crystal	case	theory	remark	activation barrier [eV]	activation energy of the reverse reaction starting from the adsorbed products [eV]
amorphous SiO2 with a surface OH concentration of 4.1 per nm²	reaction O-H* + O-VCl3* → (O)2VCl2* + HCl (later ligand exchange; following O-H* + VCl4 → O-VCl3* + HCl; the grafted V is bonded to one O and one OH of the surface), 1.45 nm² slab cell	rev-vdW-DF2//r2SCAN+rVV10	r2SCAN+rVV10 missed its lab check on barriers; one patch of a glass that a learned potential made	0.80	0.48